Relaxed structures from a DFT study of interstitial O near the interface of SiO2 on 4H-SiC(11-20)

They can include metastable forms and reference structures, such as a clean host or a free molecule. Learned potentials proposed many of the starting structures, and made any amorphous part.

A periodic cell (C80H4O58Si106), relaxed in r2SCAN:
248
Lattice="10.6618 0 0 0 10.0772 0 0.455 0.5969 26.1351" pbc="T T T"
C 8.115 2.118 0.519
Si 2.815 0.164 0.619
C 2.849 2.087 0.581
C 6.43 9.523 0.622
Si 8.13 0.216 0.713
Si 4.587 5.2 0.723
C 4.564 7.088 0.66
C 10.059 7.228 0.736
Si 6.356 7.628 0.663
Si 1.046 2.649 0.792
Si 6.342 2.73 0.764
C 0.947 4.542 0.789
C 6.351 4.601 0.811
Si 9.933 5.359 0.784
C 1.095 9.521 0.752
Si 1.184 7.677 0.884
Si 9.031 2.735 2.132
Si 0.135 0.179 2.222
Si 5.456 0.156 2.161
Si 3.712 2.676 2.184
C 3.696 4.561 2.24
C 7.279 7.112 2.221
Si 3.727 7.721 2.249
Si 9.055 7.777 2.23
C 3.682 9.624 2.194
C 9.024 9.664 2.226
C 5.473 2.044 2.253
C 0.131 2.063 2.271
C 9.036 4.626 2.265
Si 1.923 5.173 2.293
Si 7.259 5.229 2.305
C 1.991 7.043 2.37
Si 2.805 0.174 3.745
C 2.8 2.066 3.735
C 8.139 2.094 3.713
C 6.362 9.621 3.723
Si 8.133 0.201 3.754
Si 1.018 2.687 3.799
Si 6.358 2.688 3.778
C 1.023 4.569 3.819
C 6.355 4.578 3.809
Si 4.584 5.206 3.782
Si 9.916 5.219 3.803
C 4.617 7.106 3.775
C 9.921 7.12 3.78
Si 1.041 7.726 3.821
Si 6.384 7.737 3.763
C 1.033 9.615 3.762
Si 0.134 0.173 5.305
Si 5.465 0.172 5.281
C 0.129 2.064 5.324
C 5.465 2.065 5.308
Si 3.687 2.688 5.288
Si 9.018 2.698 5.284
C 3.689 4.579 5.315
C 9.02 4.585 5.325
Si 1.915 5.209 5.339
Si 7.244 5.213 5.332
C 1.924 7.104 5.347
C 7.255 7.109 5.309
Si 3.701 7.729 5.307
Si 9.025 7.739 5.312
C 3.69 9.618 5.289
C 9.015 9.63 5.295
Si 2.796 0.172 6.833
Si 8.125 0.177 6.833
C 2.792 2.066 6.827
C 8.122 2.071 6.822
Si 6.345 2.691 6.848
C 4.582 7.105 6.842
C 9.912 7.11 6.85
Si 6.357 7.732 6.841
C 1.018 9.62 6.847
C 6.348 9.62 6.828
Si 1.015 2.691 6.86
C 1.02 4.579 6.869
C 6.351 4.58 6.862
Si 4.577 5.21 6.853
Si 9.908 5.214 6.857
Si 1.026 7.732 6.867
C 5.45 2.066 8.385
C 10.78 2.069 8.398
Si 3.673 2.688 8.37
Si 9.005 2.693 8.367
C 3.683 4.577 8.387
C 9.014 4.582 8.385
Si 1.909 5.211 8.403
Si 7.238 5.212 8.393
C 1.912 7.106 8.399
C 7.243 7.107 8.379
Si 3.688 7.728 8.375
Si 9.018 7.733 8.382
C 3.677 9.616 8.374
C 9.007 9.621 8.373
Si 5.453 10.249 8.373
Si 10.784 10.252 8.386
C 2.775 2.061 9.897
C 8.104 2.066 9.894
Si 1.002 2.692 9.943
Si 6.328 2.689 9.931
C 1.017 4.58 9.94
C 6.347 4.578 9.93
Si 4.571 5.206 9.925
Si 9.905 5.214 9.917
C 4.579 7.1 9.901
C 9.911 7.107 9.916
Si 1.02 7.733 9.931
Si 6.353 7.731 9.913
C 1.002 9.624 9.93
C 6.333 9.62 9.915
Si 2.78 10.245 9.914
Si 8.111 10.248 9.908
Si 3.646 2.681 11.432
Si 8.984 2.695 11.421
C 9.017 4.582 11.447
C 7.262 7.106 11.442
Si 3.687 7.715 11.43
C 8.992 9.619 11.445
C 5.421 2.068 11.476
C 10.752 2.082 11.5
C 3.678 4.564 11.46
Si 1.911 5.212 11.478
Si 7.239 5.209 11.462
C 1.911 7.107 11.463
Si 9.034 7.734 11.453
C 3.66 9.605 11.456
Si 5.426 10.254 11.455
Si 10.765 10.259 11.472
C 2.703 2.036 12.911
C 8.061 2.051 12.918
C 4.629 7.038 12.902
Si 6.305 2.689 13.034
C 1.056 4.62 13.05
C 6.357 4.572 13.016
Si 4.575 5.162 13.005
Si 9.927 5.226 12.967
C 9.931 7.107 12.999
Si 1.05 7.746 13.015
Si 6.364 7.74 12.955
C 0.974 9.625 13.017
C 6.288 9.633 12.989
Si 2.744 10.234 12.992
Si 8.067 10.23 12.974
Si 0.986 2.724 13.058
Si 3.53 2.6 14.439
Si 8.934 2.727 14.364
Si 3.835 7.681 14.401
C 9.009 4.595 14.488
Si 7.254 5.29 14.502
C 2.05 7.209 14.536
C 7.237 7.152 14.505
Si 8.994 7.699 14.519
C 3.7 9.521 14.483
C 8.964 9.55 14.459
Si 10.667 10.209 14.526
C 5.31 2.042 14.562
C 10.651 2.035 14.599
C 3.692 4.505 14.586
Si 1.967 5.33 14.598
Si 5.43 10.227 14.585
H 8.464 9.92 15.36
O 7.928 2.111 15.542
H 2.797 2.089 15.613
O 4.735 7.256 15.737
O 0.937 5.051 15.827
O 9.683 6.924 15.84
O 3.038 9.477 15.812
O 6.175 9.461 15.838
O 5.359 2.682 15.893
O 6.402 4.978 15.858
Si 9.991 5.315 15.908
O 0.539 9.466 15.88
O 10.913 2.476 15.994
Si 4.939 4.288 15.996
Si 6.27 7.817 15.976
Si 1.764 8.404 15.972
O 8.417 2.012 16.907
Si 9.818 2.855 17.158
O 9.566 4.472 17.232
O 4.315 4.638 17.433
O 6.914 7.476 17.431
O 1.649 7.595 17.356
O 10.212 2.334 18.598
Si 7.146 8.13 18.91
Si 4.538 4.271 18.985
Si 1.728 7.771 18.959
O 8.606 8.848 18.957
O 5.844 9.079 19.126
O 3.309 8.016 19.224
O 3.983 2.796 19.253
O 6.109 4.316 19.329
O 0.626 8.896 19.36
O 3.674 10.416 19.639
O 1.405 6.446 19.849
O 3.75 5.291 19.935
Si 4.402 9.019 19.853
Si 9.452 2.165 20.016
O 7.893 2.547 19.999
Si 9.823 9.192 19.992
Si 3.307 1.747 20.249
O 7.156 7.11 20.157
O 1.718 2.002 20.326
O 9.658 0.643 20.444
Si 6.936 3.703 20.579
Si 2.471 5.696 20.828
O 10.171 3.147 21.066
O 7.761 4.889 21.283
Si 1.057 2.957 21.446
O 9.714 8.39 21.383
O 4.624 8.638 21.408
O 1.773 4.402 21.481
Si 7.169 6.353 21.587
O 5.929 3.172 21.705
O 3.77 1.818 21.789
O 3.02 6.634 22.034
O 5.655 6.334 22.176
Si 4.424 7.368 22.39
Si 5.055 2.223 22.655
O 8.103 6.996 22.741
Si 8.988 8.344 22.819
O 1.151 2.24 22.902
O 5.899 0.913 23.016
O 7.997 9.574 23.135
Si 7.203 0.656 23.934
O 8.089 2.02 23.93
O 4.434 7.901 23.912
O 4.574 2.969 23.997
O 10.139 8.276 23.964
O 10.076 3.742 24.058
Si 0.895 3.119 24.226
O 2.236 4.043 24.393
O 7.619 4.559 24.43
Si 8.665 3.296 24.744
Si 3.672 3.68 25.121
Si 3.978 8.357 25.38
Si 10.312 8.98 25.402
O 6.486 10.471 25.392
O 4.34 5.111 25.535
Si 7.787 5.794 25.501
O 7.466 7.419 25.468
O 0.978 9.958 25.525
O 3.885 9.996 25.481
O 9.157 10.115 25.525
O 0.77 2.446 25.689
H 6.025 2.888 25.735
O 9.398 5.649 25.676
O 2.489 7.748 25.703
H 1.931 5.532 26.054

A periodic cell (C80H4O58Si106), relaxed in r2SCAN:
248
Lattice="10.6618 0 0 0 10.0772 0 0.455 0.5969 26.1351" pbc="T T T"
C 8.102 2.106 0.515
Si 2.802 0.148 0.605
C 2.828 2.072 0.567
C 6.415 9.512 0.615
Si 8.115 0.205 0.708
Si 4.568 5.184 0.712
C 4.548 7.072 0.655
C 10.045 7.216 0.741
Si 6.34 7.617 0.659
C 1.081 9.509 0.744
Si 1.022 2.63 0.753
Si 6.329 2.718 0.762
C 0.932 4.526 0.767
C 6.334 4.59 0.807
Si 9.917 5.347 0.775
Si 1.17 7.666 0.881
Si 9.02 2.728 2.128
Si 5.444 0.149 2.156
Si 0.123 0.171 2.215
Si 3.696 2.667 2.174
C 3.681 4.551 2.233
C 7.266 7.105 2.219
Si 3.715 7.712 2.244
Si 9.042 7.77 2.23
C 3.669 9.616 2.186
C 9.011 9.657 2.224
C 5.46 2.037 2.253
C 0.12 2.056 2.251
C 9.024 4.619 2.262
Si 1.908 5.162 2.28
Si 7.245 5.222 2.3
C 1.978 7.033 2.367
Si 2.796 0.171 3.74
C 2.791 2.063 3.733
C 8.131 2.092 3.716
C 6.352 9.619 3.721
Si 8.124 0.199 3.752
Si 1.009 2.684 3.786
Si 6.348 2.685 3.778
C 1.013 4.565 3.813
C 6.345 4.576 3.809
Si 4.573 5.202 3.776
Si 9.906 5.216 3.801
C 4.606 7.103 3.772
C 9.91 7.118 3.781
Si 1.031 7.723 3.818
Si 6.374 7.735 3.76
C 1.023 9.613 3.758
Si 0.129 0.176 5.303
Si 5.46 0.175 5.281
C 0.125 2.067 5.322
C 5.46 2.068 5.313
Si 3.681 2.691 5.287
Si 9.013 2.701 5.289
C 3.683 4.581 5.315
C 9.014 4.588 5.33
Si 1.908 5.21 5.335
Si 7.237 5.216 5.332
C 1.916 7.106 5.346
C 7.247 7.112 5.308
Si 3.694 7.731 5.305
Si 9.018 7.742 5.312
C 3.683 9.621 5.288
C 9.008 9.633 5.296
Si 2.794 0.179 6.833
Si 8.122 0.186 6.837
C 2.791 2.074 6.833
C 8.122 2.08 6.839
C 4.578 7.112 6.842
Si 6.353 7.74 6.841
C 1.015 9.628 6.847
C 6.346 9.628 6.83
Si 1.013 2.698 6.861
Si 6.344 2.699 6.854
C 1.017 4.587 6.873
C 6.348 4.588 6.867
Si 4.573 5.217 6.854
Si 9.904 5.222 6.862
C 9.908 7.119 6.85
Si 1.023 7.739 6.866
C 5.455 2.08 8.396
C 10.784 2.082 8.408
Si 3.676 2.701 8.377
Si 9.008 2.707 8.389
C 3.683 4.59 8.395
C 9.015 4.595 8.399
Si 1.908 5.223 8.408
Si 7.239 5.225 8.399
C 1.912 7.119 8.401
C 7.242 7.121 8.38
Si 3.688 7.74 8.376
Si 9.017 7.747 8.382
C 3.678 9.629 8.377
C 9.007 9.636 8.379
Si 5.455 10.262 8.376
Si 10.785 10.265 8.388
C 2.783 2.078 9.91
C 8.115 2.09 9.936
Si 6.339 2.709 9.943
C 6.352 4.598 9.942
Si 4.576 5.224 9.933
Si 9.908 5.231 9.932
C 4.582 7.117 9.904
C 9.913 7.127 9.914
Si 1.024 7.749 9.933
Si 6.356 7.749 9.914
C 1.006 9.641 9.932
C 6.338 9.639 9.919
Si 2.785 10.262 9.918
Si 8.116 10.271 9.916
Si 1.008 2.71 9.955
C 1.021 4.598 9.954
Si 3.664 2.702 11.444
C 7.267 7.131 11.444
Si 3.696 7.735 11.434
Si 9.038 7.764 11.444
C 5.444 2.093 11.491
C 10.767 2.105 11.521
Si 8.997 2.721 11.481
C 3.688 4.585 11.474
C 9.024 4.607 11.475
Si 1.92 5.233 11.492
Si 7.245 5.234 11.476
C 1.921 7.126 11.466
C 3.671 9.626 11.46
C 8.996 9.654 11.453
Si 5.435 10.277 11.459
Si 10.775 10.282 11.473
C 2.731 2.058 12.925
C 4.635 7.063 12.911
C 8.09 2.102 13.034
C 6.37 4.604 13.038
Si 4.583 5.186 13.022
Si 9.935 5.263 12.992
C 9.939 7.146 12.978
Si 1.063 7.764 13.015
Si 6.37 7.77 12.956
C 0.994 9.64 13.007
C 6.297 9.663 12.993
Si 2.759 10.255 12.996
Si 8.072 10.281 12.983
Si 6.328 2.721 13.053
Si 1.015 2.751 13.071
C 1.066 4.649 13.072
Si 3.842 7.702 14.415
C 8.976 9.617 14.446
Si 3.561 2.614 14.452
Si 8.99 2.785 14.504
C 9.034 4.666 14.546
Si 7.273 5.341 14.521
C 7.255 7.199 14.502
Si 9 7.781 14.469
C 3.709 9.544 14.492
Si 10.693 10.246 14.498
C 5.351 2.066 14.575
C 10.723 2.059 14.595
C 3.704 4.519 14.611
Si 1.965 5.342 14.637
C 2.054 7.225 14.552
Si 5.44 10.245 14.591
H 8.484 9.967 15.361
H 2.876 2.09 15.647
O 4.751 7.287 15.745
O 9.771 7.098 15.763
O 3.053 9.497 15.822
O 6.193 9.49 15.848
O 5.479 2.723 15.885
O 0.914 5.066 15.872
O 6.407 5.051 15.874
Si 10.008 5.497 15.925
O 0.559 9.524 15.862
O 0.387 2.389 16.012
O 8.495 2.365 16.038
Si 4.972 4.308 16.008
Si 6.29 7.842 15.984
Si 1.761 8.441 15.975
Si 9.768 2.541 17.047
O 4.33 4.622 17.442
O 9.378 5.226 17.419
O 6.944 7.476 17.424
O 1.625 7.641 17.361
O 9.807 3.944 17.936
O 9.756 1.597 18.341
Si 7.175 8.061 18.933
Si 4.547 4.256 18.996
Si 1.727 7.78 18.967
O 8.626 8.789 19.002
O 3.309 8.021 19.212
O 5.877 9.008 19.16
O 3.979 2.791 19.277
O 6.12 4.285 19.334
O 0.637 8.898 19.419
O 3.777 10.406 19.656
O 1.407 6.441 19.828
Si 9.328 1.948 19.886
O 3.758 5.292 19.925
Si 4.428 8.975 19.869
O 7.791 2.405 20.011
Si 9.826 9.123 20.061
O 7.172 7.017 20.161
Si 3.319 1.713 20.254
O 1.721 1.905 20.25
O 9.61 0.546 20.611
Si 6.919 3.631 20.584
O 10.169 3.077 20.673
Si 2.451 5.657 20.797
Si 0.983 2.906 21.283
O 7.761 4.798 21.307
O 1.717 4.344 21.364
O 9.716 8.261 21.414
O 4.609 8.566 21.42
Si 7.163 6.268 21.597
O 5.875 3.144 21.697
O 3.718 1.795 21.815
O 2.999 6.552 22.041
O 5.641 6.26 22.173
Si 4.406 7.29 22.393
Si 5.027 2.185 22.657
O 1.001 2.261 22.78
O 8.069 6.931 22.767
Si 8.964 8.276 22.838
O 5.889 0.878 22.997
O 7.982 9.523 23.136
Si 7.193 0.622 23.919
O 8.073 1.993 23.922
O 4.413 7.841 23.912
O 4.58 2.928 24.012
O 10.039 3.749 24.037
O 10.113 8.229 23.985
Si 0.858 3.107 24.148
O 2.232 3.989 24.317
O 7.59 4.538 24.432
Si 8.641 3.277 24.733
Si 3.651 3.656 25.1
Si 3.962 8.331 25.372
Si 10.295 8.961 25.406
O 6.472 10.45 25.381
O 4.311 5.09 25.526
Si 7.767 5.78 25.494
O 7.449 7.407 25.466
O 0.961 9.939 25.518
O 3.868 9.972 25.468
O 9.143 10.099 25.522
O 0.76 2.44 25.627
H 6.012 2.867 25.738
O 9.377 5.64 25.671
O 2.47 7.73 25.701
H 1.913 5.522 26.032

A periodic cell (C80H4O58Si106, net moment 2 μB), relaxed in r2SCAN:
248
Lattice="10.6618 0 0 0 10.0772 0 0.455 0.5969 26.1351" pbc="T T T"
C 8.096 2.111 0.519
Si 2.798 0.154 0.609
C 2.822 2.077 0.57
C 6.411 9.517 0.618
Si 8.111 0.21 0.71
Si 4.563 5.189 0.715
C 4.543 7.077 0.66
C 10.041 7.221 0.74
Si 6.335 7.623 0.661
C 1.077 9.514 0.748
Si 1.015 2.633 0.752
Si 6.323 2.724 0.763
C 0.926 4.53 0.77
C 6.328 4.596 0.811
Si 9.912 5.352 0.778
Si 1.166 7.67 0.882
Si 9.014 2.731 2.129
Si 0.119 0.174 2.216
Si 5.44 0.152 2.158
Si 3.69 2.67 2.175
C 3.676 4.553 2.237
C 7.262 7.109 2.221
Si 3.71 7.715 2.246
Si 9.038 7.773 2.229
C 3.665 9.619 2.19
C 9.007 9.66 2.226
C 5.454 2.04 2.255
C 0.115 2.058 2.252
C 9.019 4.622 2.265
Si 1.903 5.164 2.282
Si 7.241 5.225 2.303
C 1.973 7.035 2.369
Si 2.792 0.171 3.741
C 2.786 2.064 3.735
C 8.126 2.093 3.717
C 6.348 9.62 3.724
Si 8.12 0.2 3.753
Si 1.004 2.684 3.787
Si 6.343 2.686 3.778
C 1.008 4.566 3.816
C 6.341 4.577 3.812
Si 4.568 5.203 3.779
Si 9.901 5.217 3.803
C 4.602 7.104 3.774
C 9.906 7.119 3.781
Si 1.027 7.723 3.819
Si 6.37 7.736 3.762
C 1.019 9.614 3.759
Si 0.125 0.175 5.303
Si 5.456 0.173 5.282
C 0.12 2.066 5.322
C 5.455 2.067 5.314
Si 3.676 2.69 5.288
Si 9.009 2.7 5.289
C 3.679 4.58 5.319
C 9.01 4.587 5.334
Si 1.903 5.21 5.338
Si 7.233 5.215 5.335
C 1.913 7.105 5.347
C 7.244 7.111 5.31
Si 3.691 7.73 5.306
Si 9.015 7.74 5.311
C 3.68 9.62 5.289
C 9.005 9.632 5.297
Si 2.79 0.176 6.833
Si 8.12 0.182 6.836
C 2.787 2.071 6.833
C 8.118 2.077 6.838
C 4.575 7.11 6.844
C 9.905 7.115 6.849
Si 6.35 7.736 6.842
C 1.012 9.625 6.847
C 6.343 9.625 6.831
Si 1.009 2.696 6.86
Si 6.341 2.696 6.853
C 1.014 4.584 6.878
C 6.344 4.585 6.871
Si 4.569 5.215 6.856
Si 9.9 5.219 6.867
Si 1.02 7.736 6.867
C 5.449 2.074 8.396
C 10.779 2.078 8.406
Si 3.671 2.697 8.374
Si 9.004 2.704 8.387
C 3.68 4.586 8.399
C 9.012 4.591 8.408
Si 1.903 5.219 8.414
Si 7.237 5.221 8.403
C 1.91 7.114 8.401
C 7.24 7.115 8.382
Si 3.686 7.735 8.377
Si 9.017 7.741 8.381
C 3.676 9.624 8.376
C 9.005 9.631 8.376
Si 5.452 10.256 8.376
Si 10.782 10.26 8.386
C 2.776 2.072 9.906
C 8.111 2.082 9.93
Si 6.338 2.704 9.934
C 6.349 4.59 9.949
Si 4.572 5.219 9.936
Si 9.904 5.224 9.949
C 4.582 7.112 9.906
C 9.913 7.118 9.908
Si 1.023 7.741 9.933
Si 6.356 7.739 9.917
C 1.006 9.634 9.928
C 6.338 9.631 9.919
Si 2.782 10.255 9.915
Si 8.116 10.264 9.914
Si 1 2.706 9.951
C 1.018 4.592 9.963
Si 3.657 2.701 11.431
C 7.269 7.118 11.445
Si 3.695 7.727 11.436
Si 9.044 7.748 11.442
C 8.998 9.642 11.445
C 5.432 2.08 11.485
C 10.763 2.098 11.515
Si 8.992 2.718 11.473
C 3.681 4.581 11.479
C 9.026 4.598 11.5
Si 1.909 5.228 11.509
Si 7.251 5.222 11.484
C 1.925 7.118 11.464
C 3.672 9.619 11.457
Si 5.435 10.262 11.456
Si 10.774 10.274 11.469
C 2.73 2.055 12.916
C 4.643 7.061 12.915
C 8.073 2.078 13.018
Si 6.33 2.72 13.008
Si 4.583 5.181 13.025
C 9.944 7.133 12.956
Si 6.388 7.745 12.966
Si 1.06 7.754 13.01
C 0.997 9.63 12.996
C 6.306 9.644 12.987
Si 2.755 10.252 12.983
Si 8.084 10.259 12.98
Si 1.002 2.755 13.064
C 1.063 4.647 13.097
C 6.361 4.588 13.05
Si 9.922 5.251 13.072
Si 3.528 2.637 14.437
Si 3.859 7.686 14.424
C 8.981 9.583 14.435
Si 8.979 2.785 14.484
Si 7.315 5.31 14.547
C 2.069 7.243 14.544
C 7.269 7.173 14.512
Si 9.037 7.736 14.474
C 3.709 9.565 14.5
Si 10.687 10.239 14.482
C 5.346 2.042 14.617
C 10.725 2.043 14.554
C 3.702 4.52 14.615
C 9.035 4.658 14.617
Si 5.488 10.211 14.588
Si 1.933 5.349 14.683
H 8.505 9.945 15.352
H 2.882 2.087 15.644
O 9.893 7.056 15.665
O 5.513 2.704 15.85
O 4.763 7.281 15.751
O 3.067 9.513 15.795
O 6.406 5.019 15.885
O 0.575 9.55 15.853
O 6.209 9.467 15.853
O 8.493 2.208 15.956
O 0.401 2.331 15.96
Si 4.958 4.322 16.005
O 0.977 5.089 15.953
Si 6.316 7.816 15.99
Si 1.754 8.451 15.966
Si 10.055 5.486 16.361
Si 9.747 2.609 16.949
O 9.661 4.155 17.306
O 4.322 4.576 17.443
O 6.955 7.456 17.429
O 1.709 7.67 17.351
O 9.89 6.365 17.787
O 9.733 1.781 18.315
Si 7.168 8.068 18.933
Si 4.545 4.262 19.011
Si 1.679 7.765 18.962
O 8.56 8.893 19.013
O 5.829 8.962 19.135
O 3.973 2.806 19.309
O 6.118 4.298 19.342
O 3.251 8.027 19.279
O 0.593 8.896 19.372
O 3.784 10.42 19.644
O 1.387 6.436 19.849
Si 9.338 2.021 19.868
O 3.762 5.327 19.908
Si 4.399 8.974 19.877
Si 9.803 9.171 20.032
O 7.792 2.429 20.051
O 7.199 7.032 20.166
Si 3.309 1.712 20.266
O 1.713 1.911 20.256
O 9.664 0.612 20.559
O 10.186 3.159 20.644
Si 6.907 3.65 20.604
Si 2.461 5.678 20.799
Si 0.986 2.934 21.276
O 7.751 4.811 21.331
O 1.764 4.346 21.375
O 9.699 8.328 21.4
O 4.612 8.597 21.435
Si 7.176 6.291 21.601
O 5.844 3.165 21.701
O 3.706 1.778 21.829
O 3.011 6.567 22.046
O 5.653 6.291 22.177
Si 4.413 7.313 22.396
Si 5.013 2.191 22.661
O 0.978 2.283 22.772
O 8.09 6.948 22.767
Si 8.968 8.304 22.83
O 5.888 0.893 23
O 7.977 9.538 23.145
Si 7.188 0.636 23.924
O 8.071 2.005 23.927
O 4.418 7.851 23.92
O 4.569 2.928 24.02
O 10.032 3.767 24.047
O 10.119 8.251 23.976
Si 0.849 3.118 24.146
O 2.224 3.997 24.322
O 7.582 4.546 24.436
Si 8.635 3.288 24.738
Si 3.642 3.663 25.104
Si 3.959 8.337 25.376
Si 10.294 8.97 25.403
O 6.468 10.463 25.387
O 4.305 5.095 25.531
Si 7.76 5.788 25.497
O 7.441 7.414 25.468
O 0.961 9.945 25.521
O 3.865 9.978 25.473
O 9.143 10.107 25.526
O 0.754 2.445 25.625
H 6.006 2.875 25.74
O 9.369 5.649 25.677
O 2.468 7.735 25.704
H 1.908 5.526 26.036

A periodic cell (C80H4O58Si106, charge -2), relaxed in r2SCAN:
248
Lattice="10.6618 0 0 0 10.0772 0 0.455 0.5969 26.1351" pbc="T T T"
C 8.095 2.099 0.515
Si 2.805 0.144 0.618
C 2.824 2.062 0.576
C 6.418 9.505 0.628
Si 8.118 0.2 0.713
Si 4.568 5.172 0.704
C 4.553 7.064 0.665
C 10.051 7.213 0.726
Si 6.344 7.609 0.66
Si 1.018 2.622 0.753
Si 6.326 2.714 0.758
C 0.933 4.521 0.765
C 6.337 4.586 0.801
Si 9.921 5.344 0.767
C 1.085 9.504 0.75
Si 1.175 7.66 0.877
Si 9.019 2.721 2.124
Si 5.45 0.14 2.165
Si 0.127 0.166 2.216
C 5.46 2.03 2.248
Si 3.694 2.658 2.175
C 3.684 4.543 2.228
C 7.274 7.099 2.216
Si 3.721 7.703 2.248
Si 9.05 7.764 2.223
C 3.676 9.607 2.191
C 9.016 9.651 2.225
C 0.12 2.05 2.252
C 9.028 4.613 2.252
Si 1.911 5.154 2.277
Si 7.249 5.215 2.295
C 1.983 7.025 2.363
Si 2.802 0.162 3.742
C 2.793 2.055 3.73
C 8.134 2.084 3.708
C 6.359 9.61 3.721
Si 8.13 0.19 3.754
Si 1.011 2.676 3.786
Si 6.351 2.677 3.774
C 1.018 4.558 3.807
C 6.35 4.568 3.801
Si 4.578 5.194 3.774
Si 9.911 5.208 3.794
C 4.614 7.094 3.77
C 9.918 7.11 3.772
Si 1.038 7.715 3.817
Si 6.382 7.726 3.761
C 1.029 9.605 3.754
Si 0.136 0.167 5.303
Si 5.467 0.165 5.283
C 0.129 2.058 5.314
C 5.464 2.058 5.304
Si 3.685 2.682 5.286
Si 9.017 2.692 5.285
C 3.689 4.572 5.306
C 9.021 4.58 5.315
Si 1.914 5.202 5.335
Si 7.244 5.206 5.33
C 1.925 7.098 5.338
C 7.257 7.102 5.302
Si 3.703 7.722 5.306
Si 9.028 7.732 5.312
C 3.691 9.611 5.281
C 9.016 9.624 5.29
Si 2.802 0.17 6.83
Si 8.132 0.175 6.837
C 2.796 2.065 6.821
C 8.127 2.069 6.823
C 4.589 7.102 6.833
C 9.918 7.109 6.843
Si 6.364 7.728 6.843
C 1.024 9.618 6.838
C 6.356 9.617 6.821
Si 1.018 2.69 6.859
Si 6.35 2.689 6.85
C 1.025 4.578 6.864
C 6.355 4.578 6.855
Si 4.58 5.207 6.852
Si 9.911 5.212 6.855
Si 1.033 7.729 6.867
C 5.46 2.068 8.38
C 10.789 2.073 8.391
Si 3.682 2.692 8.372
Si 9.013 2.698 8.381
C 3.691 4.58 8.381
C 9.023 4.585 8.373
Si 1.916 5.213 8.412
Si 7.248 5.211 8.399
C 1.923 7.11 8.392
C 7.255 7.108 8.373
Si 3.7 7.73 8.376
Si 9.03 7.734 8.39
C 3.69 9.619 8.358
C 9.019 9.624 8.367
Si 5.466 10.25 8.374
Si 10.794 10.256 8.387
C 2.787 2.07 9.889
C 8.121 2.073 9.908
Si 1.011 2.705 9.95
Si 6.346 2.696 9.937
C 1.029 4.591 9.944
C 6.359 4.584 9.929
Si 4.583 5.212 9.933
Si 9.913 5.215 9.926
C 4.596 7.106 9.891
C 9.927 7.112 9.913
Si 1.034 7.739 9.937
Si 6.374 7.732 9.922
C 1.019 9.633 9.916
C 6.354 9.623 9.903
Si 2.796 10.254 9.904
Si 8.131 10.255 9.918
Si 3.667 2.701 11.431
C 9.044 4.596 11.434
C 7.288 7.11 11.439
Si 3.708 7.726 11.429
C 3.686 9.617 11.422
C 9.02 9.626 11.437
Si 5.452 10.262 11.45
C 5.44 2.077 11.466
C 10.774 2.102 11.493
Si 8.999 2.714 11.464
C 3.68 4.581 11.454
Si 1.914 5.23 11.51
Si 7.264 5.208 11.485
C 1.93 7.125 11.459
Si 9.062 7.737 11.476
Si 10.787 10.278 11.471
C 2.732 2.065 12.898
C 4.656 7.052 12.89
C 8.075 2.035 12.968
Si 6.335 2.711 13.031
C 6.344 4.588 13.013
Si 4.586 5.174 13.012
Si 9.917 5.234 13.047
C 9.961 7.128 13.01
Si 6.404 7.74 12.968
Si 1.069 7.772 13.026
C 6.326 9.632 12.964
C 1.005 9.653 12.995
Si 8.099 10.233 12.981
Si 2.772 10.264 12.952
Si 1.01 2.765 13.059
C 1.075 4.658 13.095
Si 3.561 2.626 14.433
Si 8.954 2.808 14.405
C 8.945 4.592 14.383
Si 3.853 7.718 14.377
C 3.757 9.567 14.399
C 10.708 2.091 14.546
Si 7.313 5.29 14.52
C 7.281 7.168 14.516
C 2.075 7.28 14.54
C 9.004 9.562 14.459
Si 5.474 10.242 14.547
Si 10.693 10.278 14.503
C 5.35 2.059 14.551
C 3.715 4.529 14.596
Si 9.061 7.687 14.572
Si 1.984 5.386 14.672
H 8.511 9.958 15.356
H 2.856 2.117 15.62
O 4.742 7.308 15.715
O 3.101 9.644 15.702
O 6.199 9.483 15.816
O 8.462 2.382 15.939
O 0.354 2.547 15.919
O 5.471 2.707 15.867
O 6.394 5.044 15.871
O 9.796 7.027 15.898
O 0.598 9.593 15.861
Si 4.97 4.295 16.004
O 1.127 5.172 16.024
Si 6.289 7.829 15.96
Si 1.854 8.573 15.967
Si 10.495 5.825 16.796
Si 9.698 2.959 16.853
O 9.582 4.534 17.201
O 4.298 4.543 17.448
O 6.894 7.477 17.425
O 1.957 7.918 17.372
O 10.934 6.433 18.199
O 9.747 2.192 18.262
Si 1.386 7.493 18.91
Si 7.015 8.102 18.928
Si 4.406 4.172 19.012
O 8.388 8.964 19
O 5.602 8.866 19.138
O 4.073 2.608 19.237
O 0.454 8.831 19.27
O 3.073 7.718 19.394
O 5.945 4.391 19.46
O 3.462 10.232 19.659
Si 9.304 2.159 19.802
O 3.416 5.051 19.908
Si 4.138 8.789 19.86
Si 9.717 9.221 19.926
O 7.736 2.518 19.979
Si 3.257 1.621 20.208
O 1.702 2.043 20.247
O 7.177 7.062 20.16
O 9.635 0.697 20.347
O 1.234 6.577 20.352
Si 6.838 3.69 20.609
O 10.121 3.173 20.764
Si 2.344 5.644 20.984
O 7.743 4.823 21.306
Si 0.935 2.931 21.352
O 4.479 8.532 21.442
O 9.614 8.489 21.365
O 1.631 4.342 21.649
Si 7.214 6.315 21.585
O 3.722 1.709 21.762
O 5.868 3.147 21.766
O 5.731 6.323 22.23
O 3.136 6.351 22.224
Si 4.436 7.271 22.436
Si 4.985 2.145 22.638
O 8.177 6.933 22.739
O 0.958 2.169 22.816
Si 8.975 8.335 22.807
O 5.853 0.852 23.018
O 7.936 9.505 23.204
Si 7.154 0.623 23.936
O 8.045 1.986 23.93
O 4.478 7.86 23.949
O 10.142 8.285 23.946
O 4.519 2.866 24.007
O 10.032 3.728 24.05
Si 0.843 3.062 24.154
O 2.204 3.956 24.356
O 7.588 4.534 24.43
Si 8.629 3.266 24.729
Si 3.637 3.632 25.1
Si 3.977 8.334 25.383
Si 10.308 8.97 25.387
O 6.458 10.471 25.412
O 4.314 5.064 25.523
Si 7.77 5.778 25.485
O 7.45 7.403 25.465
O 0.98 9.938 25.519
O 3.872 9.973 25.483
O 9.158 10.104 25.533
O 0.739 2.418 25.649
H 6.006 2.878 25.73
O 9.38 5.641 25.664
O 2.483 7.728 25.701
H 1.915 5.51 26.028
